Simulation summary

When gaseous TiI3 (name: titanium triiodide) is calculated with r²SCAN-D4//ωB97X-D3(BJ), the vertical ionization energy is 8.01 eV.

We ran CCSD(T)//ωB97X-D3(BJ) on gaseous IrFCl (name: chlorofluoroiridium) (remark: not checked against measurements) and found that its vertical ionization energy is 10.24 eV, its adiabatic IP is 10.21 eV, its vertical electron affinity EA_v is 2.78 eV, its adiabatic electron affinity (AEA) is 2.86 eV and its anion vertical detachment energy is 2.96 eV.

When gaseous MoCl5(SMe) (name: pentachloro(methanethiolato)molybdenum) is calculated with B2GP-PLYP-D3(BJ)//ωB97X-D3(BJ) (remark: not checked against measurements), the vertical ionization energy is 8.43 eV, the IP_ad (cation rearranges during geometry optimization) is 7.80 eV and the vertical electron affinity EA_v is 3.14 eV.

We ran B2GP-PLYP-D3(BJ)//ωB97X-D3(BJ) on gaseous BCl(AsH3) (name: (arsine)chloroboron) (remark: not checked against measurements; the neutral has a lower form) and found that its vertical ionization energy is 9.08 eV, its adiabatic IP is 7.12 eV and its AEA (anion rearranges) is 3.18 eV.

When gaseous V(NMe2)2 (name: bis(dimethylamido)vanadium) is calculated with PBE0-D3(BJ)//ωB97X-D3(BJ) (remark: not checked against measurements), the vertical ionization energy is 6.41 eV, the adiabatic IP is 6.00 eV and the vertical electron affinity EA_v is 0.05 eV.

We ran PBE0-D3(BJ)//ωB97X-D3(BJ) on gaseous Ga(NEt2) (name: (diethylamido)gallium) and found that its vertical ionization energy is 7.63 eV.

When gaseous Nb(NtBu)H2 (name: (tert-butylimido)dihydridoniobium) is calculated with ωB97M-V//ωB97X-D3(BJ) (remark: not checked against measurements), the vertical ionization energy is 7.16 eV, the vertical electron affinity EA_v is 0.52 eV, the adiabatic electron affinity (AEA) is 1.14 eV and the anion vertical detachment energy is 1.55 eV.

When gaseous Hmmp (name: 1-methoxy-2-methyl-2-propanol) is calculated with B2GP-PLYP-D3(BJ)//ωB97X-D3(BJ), the vertical ionization energy is 10.15 eV and the adiabatic IP is 8.73 eV.

When gaseous SiH2I (name: iodosilyl radical) is calculated with B2GP-PLYP-D3(BJ)//ωB97X-D3(BJ) (remark: not checked against measurements), the vertical ionization energy is 8.35 eV, the vertical electron affinity EA_v is 1.29 eV, the adiabatic electron affinity (AEA) is 2.06 eV and the anion vertical detachment energy is 2.64 eV.

When gaseous AlBr3(C2H4) (name: tribromo(ethylene)aluminium) is calculated with PBE0-D3(BJ)//ωB97X-D3(BJ) (remark: not checked against measurements), the vertical ionization energy is 9.83 eV, the adiabatic IP is 9.46 eV, the vertical electron affinity EA_v is 0.30 eV, the adiabatic electron affinity (AEA) is 2.07 eV and the anion vertical detachment energy is 3.27 eV.

We ran PBE0-D3(BJ)//ωB97X-D3(BJ) on gaseous WCl5(OH2) (name: aquapentachlorotungsten) (remark: not checked against measurements) and found that its vertical ionization energy is 8.37 eV, its vertical electron affinity EA_v is 2.95 eV, its adiabatic electron affinity (AEA) is 3.25 eV and its anion vertical detachment energy is 3.53 eV.

When gaseous CaMe (name: methylcalcium) is calculated with CCSD(T)//ωB97X-D3(BJ) (remark: not checked against measurements), the vertical ionization energy is 5.52 eV, the adiabatic IP is 5.51 eV, the vertical electron affinity EA_v is 0.95 eV, the adiabatic electron affinity (AEA) is 0.99 eV and the anion vertical detachment energy is 0.98 eV.

We ran r²SCAN-D4//ωB97X-D3(BJ) on gaseous BMe2(NH3) (name: amminedimethylboron) (remark: not checked against measurements) and found that its vertical ionization energy is 5.62 eV and its adiabatic IP is 4.70 eV.

When gaseous PtOCl2 (name: dichlorooxoplatinum) is calculated with B2GP-PLYP-D3(BJ)//ωB97X-D3(BJ) (remark: not checked against measurements; a ground state's spin is unsure; lacks the spin-orbit correction), the vertical ionization energy is 10.59 eV.

When gaseous SiHEt2 (name: diethylhydridosilicon) is calculated with ωB97M-V//ωB97X-D3(BJ) (remark: not checked against measurements), the vertical ionization energy is 7.34 eV, the adiabatic IP is 6.35 eV, the vertical electron affinity EA_v is 0.50 eV and the anion vertical detachment energy is 1.58 eV.

We ran ωB97M-V//ωB97X-D3(BJ) on gaseous Cr(OH)2 (name: dihydroxochromium) (remark: not checked against measurements) and found that its vertical ionization energy is 8.56 eV, its adiabatic IP is 8.10 eV, its adiabatic electron affinity (AEA) is 0.83 eV and its anion vertical detachment energy is 1.23 eV.

We ran PBE0-D3(BJ)//ωB97X-D3(BJ) on gaseous SiCl2(CO) (name: carbonyldichlorosilicon) (remark: not checked against measurements) and found that its vertical ionization energy is 9.45 eV, its adiabatic IP is 8.47 eV, its vertical electron affinity EA_v is 0.59 eV, its adiabatic electron affinity (AEA) is 1.64 eV and its anion vertical detachment energy is 2.06 eV.

When gaseous IrCp(CO)2 (name: dicarbonyl(cyclopentadienyl)iridium) is calculated with ωB97M-V//ωB97X-D3(BJ) (remark: not checked against measurements), the vertical ionization energy is 7.66 eV, the adiabatic IP is 7.36 eV, the adiabatic electron affinity (AEA) is 0.08 eV and the anion vertical detachment energy is 1.23 eV.

When gaseous EtCp (name: ethylcyclopentadienyl radical) is calculated with r²SCAN-D4//ωB97X-D3(BJ) (remark: not checked against measurements), the vertical ionization energy is 7.84 eV, the vertical electron affinity EA_v is 1.32 eV and the anion vertical detachment energy is 1.78 eV.

We ran B2GP-PLYP-D3(BJ)//ωB97X-D3(BJ) on gaseous CHFClI (name: chlorofluoroiodomethane) and found that its vertical ionization energy is 9.93 eV and its adiabatic IP is 9.84 eV.

When gaseous Hf(NMe2)3(OiPr) (name: tris(dimethylamido)(isopropoxo)hafnium) is calculated with r²SCAN-D4//ωB97X-D3(BJ) (remark: not checked against measurements), the vertical ionization energy is 6.96 eV and the adiabatic IP is 6.61 eV.

We ran PBE0-D3(BJ)//ωB97X-D3(BJ) on gaseous PbS2 (name: lead disulfide) (remark: not checked against measurements) and found that its vertical ionization energy is 9.32 eV, its adiabatic IP is 9.33 eV, its vertical electron affinity EA_v is 1.25 eV, its adiabatic electron affinity (AEA) is 2.44 eV and its anion vertical detachment energy is 3.16 eV.

When gaseous Ru(Me-amd)(CO) (name: carbonyl(N,N'-dimethylacetamidinato)ruthenium) is calculated with PBE0-D3(BJ)//ωB97X-D3(BJ) (remark: not checked against measurements), the vertical ionization energy is 6.69 eV, the adiabatic IP is 6.42 eV, the vertical electron affinity EA_v is 0.66 eV, the adiabatic electron affinity (AEA) is 0.95 eV and the anion vertical detachment energy is 1.42 eV.

We ran ωB97M-V//ωB97X-D3(BJ) on gaseous n-C4F9 (name: nonafluorobutyl radical) (remark: not checked against measurements) and found that its vertical ionization energy is 10.13 eV, its vertical electron affinity EA_v is 1.09 eV and its anion vertical detachment energy is 3.13 eV.

We ran B2GP-PLYP-D3(BJ)//ωB97X-D3(BJ) on gaseous ZnH(OH) (name: hydrido(hydroxo)zinc) (remark: not checked against measurements) and found that its vertical ionization energy is 11.00 eV and its adiabatic IP is 10.66 eV.

When gaseous OCH3 (name: methoxy radical) is calculated with r²SCAN-D4//ωB97X-D3(BJ) (remark: not checked against measurements), the vertical ionization energy is 10.58 eV, the IP_ad (cation rearranges during geometry optimization) is 7.44 eV, the vertical electron affinity EA_v is 1.17 eV and the anion vertical detachment energy is 1.50 eV.

When gaseous CHBr3 (name: tribromomethane) is calculated with CCSD(T)//ωB97X-D3(BJ), the vertical ionization energy is 10.41 eV.

We ran PBE0-D3(BJ)//ωB97X-D3(BJ) on gaseous BMe2(CH2tBu) (name: dimethyl(neopentyl)borane) and found that its vertical ionization energy is 9.68 eV and its adiabatic IP is 8.86 eV.

When gaseous AlClBr2 (name: dibromochloroaluminium) is calculated with B2GP-PLYP-D3(BJ)//ωB97X-D3(BJ), the vertical ionization energy is 10.95 eV and the adiabatic IP is 10.51 eV.

We ran B2GP-PLYP-D3(BJ)//ωB97X-D3(BJ) on gaseous LaMe2(OH) (name: hydroxodimethyllanthanum) (remark: not checked against measurements) and found that its vertical ionization energy is 7.89 eV, its adiabatic IP is 7.07 eV, its vertical electron affinity EA_v is 0.54 eV, its adiabatic electron affinity (AEA) is 0.61 eV and its anion vertical detachment energy is 0.66 eV.

When gaseous Mg(thd) (name: (2,2,6,6-tetramethyl-3,5-heptanedionato)magnesium) is calculated with r²SCAN-D4//ωB97X-D3(BJ) (remark: not checked against measurements), the vertical ionization energy is 6.26 eV, the adiabatic IP is 5.93 eV, the vertical electron affinity EA_v is 0.38 eV, the adiabatic electron affinity (AEA) is 0.53 eV and the anion vertical detachment energy is 0.72 eV.

When gaseous Al(NMe2)2 (name: bis(dimethylamido)aluminium) is calculated with ωB97M-V//ωB97X-D3(BJ) (remark: not checked against measurements), the vertical ionization energy is 7.06 eV, the adiabatic IP is 6.14 eV, the vertical electron affinity EA_v is 0.84 eV, the adiabatic electron affinity (AEA) is 1.28 eV and the anion vertical detachment energy is 1.58 eV.